With transition-state theory on rev-vdW-DF2//r²SCAN+rVV10, we obtain for the reaction HfCp2Cl2 → Hf(C5H5)2Cl* + Cl* (HfCp2Cl2 = dichlorobis(cyclopentadienyl)hafnium) at a full inhibitor layer of acetic acid (bound by AcOH → C2H3O2* + ½ H2; 7.4 per nm²) on clean W(110) surface (1.48 nm² supercell, gas pressure 10 Pa) (remark: not checked against measurements; from a constrained structure, not a true saddle; with estimated vibrations) a log10 k_fwd (k_fwd in s⁻¹, adsorbed reactant) at 250 °C of -49.3.
With r²SCAN+rVV10//rev-vdW-DF2, we obtain for dissociation of adsorbed SiHBr₂ into SiBr₂* and H* on Si-terminated t-MoSi₂(112) (tetragonal) (remark: the same calculation in rev-vdW-DF2 missed its lab check) an intrinsic activation energy of the surface step, from the adsorbed reactant of 0.68 eV.
Calculations on vacant O site near the boundary between non-crystalline SiO₂ and non-crystalline InGaZnO₄ (site in the amorphous SiO₂ film, 1.5 Å off interface 2, CN = 2 (Si), electron chemical potential at the a-InGaZnO₄ VBM, with respect to O₂ molecules) with r2SCAN (remark: one site in one model; not converged with the cell's size; not checked against measurements) yield a defect formation energy in charge state +1 of 2.88 eV.
With LAK on r²SCAN geometries, we obtain for an O atom (bonded to 3 Ga; 3.07 Å from the defect) at interstitial H (charge -1; as H on metal; nearest metals Ga at 1.5 Å, Ga at 2.9 Å, Ga at 2.9 Å, Ga at 3.0 Å and Ga at 3.3 Å) in Ga₂O₃ in the amorphous state (remark: such values missed their lab check; a learned potential made the glass; usually not the lowest form at this charge) a C_Q(¹⁷O) of 3.88 MHz.
Calculations on an ordered monolayer of the alcohol C4H10O (R-OH → RO* + ½ H2, R = butyl) on bare Ru(0001) surface (coverage 5.29 molecules nm⁻², 1 per surface cell) with r²SCAN+rVV10 on rev-vdW-DF2 geometries (remark: not checked against measurements) yield an energy of reaction per attached molecule starting from the unfunctionalised substrate and the gas (negative if downhill) of -1.08 eV and a WF of the uncoated surface of 5.16 eV.
With PBE0-D3(BJ)//ωB97X-D3(BJ), we obtain for gaseous W(NtBu)2 (name: bis(tert-butylimido)tungsten) a singlet–triplet electronic energy gap (E_T − E_S) of 0.28 eV.
Calculations on C on S's site beside a vacancy of S across the layer in free-standing monolayer 2H-WS₂ with rev-vdW-DF2 (remark: such values missed their lab check) yield a charge-state transition level (+1/0) referenced to the VBM of -0.32 eV, a charge-state transition level (+1/0) under the CBM of 2.18 eV, a charge-state transition energy E(+1/0) on the absolute vacuum scale of -6.25 eV, a charge-state transition level (0/-1) referenced to the VBM of 1.69 eV, a charge-state transition level (0/-1) under the CBM of 0.17 eV and a charge-state transition energy E(0/-1) on the absolute vacuum scale of -4.24 eV.
With LAK on r²SCAN geometries, we obtain for a Ga atom (bonded to 4 O at 1.80 to 1.87 Å) in a-InGaZnO₄ (cooling rate 3 K/ps) (quenched structure 3, no defects) (remark: such values missed their lab check; a learned potential made the glass; the sign means little, as η is near 1) a ⁷¹Ga C_Q of -12.7 MHz.
With r2SCAN, we obtain for Si-doped monoclinic Hf₀.₅Zr₀.₅O₂ (P21/c) with 3.12% of cation sites substituted (zero stress, one Zr₁₆Hf₁₅SiO₆₄ special quasirandom structure (SQS)) a mean static relative permittivity at constant strain of 18.5, a lowest principal clamped static permittivity ε^S of 15.5, a second-largest principal static permittivity at constant strain of 18.9 and a largest principal static dielectric constant at fixed strain of 21.1.
Calculations on a single Xe atom on freestanding graphene with a pore formed by removing one C₆ ring and replacing the 6 edge atoms with N (saddle-point configuration for penetration) with r²SCAN+rVV10 yield a deformation energy E_def of the sheet of 0.15 eV and a total spin moment M_s of 0.00 μ_B.
With PBEsol ΔSCF on r²SCAN+rVV10 geometries, we obtain for a C atom (in CF; bonded to F, and to Ru of the surface) of reacted CF3 (split into CF (on Ru) and 2 × F (on Al and Ru)) on clean RuAl(110) slab (θ = 1.00 nm⁻²) (remark: its lab check passed, but had no case like this; other products may be lower) a C 1s binding energy (referenced to the Fermi level, calibrated to one measured line) of 286.06 eV.
Calculations on the etch step (*N)2SiF2 + HF(g) → (*N)SiF3 + *NH (HF breaking the Si-N back bond, with a neighbouring group of the surface as the proton's relay; once the site has reacted with 1 HF; the site also has a dative bond to *NH) on amorphous Si3N4 with 4.3 NH2 and 4.3 NH per nm² (at the Si that starts bonded to F at 1.64, F at 1.68, N at 1.86, N at 1.96 and N at 1.97 Å, whose 1.86 Å bond breaks, 1.16 nm² cell) with rev-vdW-DF2//r²SCAN+rVV10 (remark: not checked against measurements; one patch of a glass that a learned potential made; one site of one small amorphous model; the surface is metastable, as it has a lower form) yield an E_ads of the reactant (negative if bound) of -0.90 eV and a relative energy of the product at the best site found (separated reactants as zero) of -3.67 eV.